First-principles data

Hf4Ru5Si (space group R-3m)
functional: a learned potential, at 300 K with vibrations, on a structure that the potential relaxed and DFT didn't
vibrationally corrected equilibrium volume at 300 K (machine learning interatomic potential): 16.01 Å³/atom